Computed values

formula  system  theory  remark  isotropic ⁶⁹Ga hyperfine coupling a [MHz]  axial ⁶⁹Ga hyperfine coupling b (A∥ = a + 2b) [MHz]
gallium(III) nitride  Mo_Ga center, charge +2, spin 1/2, about Cs symmetry, nucleus: Ga with 4 N at 1.93 to 2.03 Å, 3.26 Å from the atom with the most spin, mean of 2 alike  r2SCAN on HSE06 geometries  the isotropic part lacks core polarization; in a test radical the isotropic part was over 25% off the all-electron value  69.9  4.96
beta-gallia  (C_O + Zn_Ga) complex, charge 0, spin 1/2, on the Ga site with 4 O at a mean 1.84 Å and the O site with 3 Ga at a mean 1.87 Å, about C1 symmetry, nucleus: Ga with 4 O at 1.80 to 2.00 Å, 2.8 Å from the atom with the most spin  r2SCAN on HSE06 geometries  the isotropic part lacks core polarization; in a test radical the isotropic part was over 25% off the all-electron value  95.2  6.32